Computed values

* HfFeAg4 (space group F-43m): HSE06 hybrid DFT magnetic moment 0.31 Bohr magnetons per atom
* MnPd2Pt2Ni3 (space group P4/nmm), superlattice period 2 + 2: vdW-DF2 magnetic moment 0.76 Bohr magnetons per atom